rhombohedral Co3 Fe3 Li1 Si4 in R3m, No. 160 by PET-OMat-S (machine-learned potential) -> average volume per atom 11.6 Å3/atom
orthorhombic In1 N5 Sc4 in Immm, No. 71 by PET-OMat-S+D3(BJ) (machine-learned potential) -> average volume per atom 11.5 Å3/atom